Computed values

formula  symmetry  case  method  remark  result  measured
trigonal AlGaAs2  P3m1  lattice fixed to that of AlGaP2  RPBE  doubtful  ε(0) 11.8  -
CuAlTe2  P3m1  -3% biaxial strain in the (0001) plane, other dimensions held  LAK  doubtful: so small a gap may close between the k-points  calculated energy gap 0.03 eV  unstrained CuAlTe2 (chalcopyrite, I-42d): band gap = 2.06 eV (300 K)